Simulation summary

r2SCAN predicts that hydrogen interstitial close to the amorphous HfO2/amorphous In2O3 interface (z = 5.4 Å into a-HfO2 (z = 0 at interface 2), nearest bonded atoms 1 O at q = +1 and 2 Hf at q = -1) (remark: one site in one model; one charge is only metastable; the same calculation in HSE06 missed its lab check) has a (+1/0) charge transition level above the VBM of amorphous In2O3 of 4.59 eV and a (+1/-1) charge transition level above the VBM of amorphous In2O3 of 2.68 eV.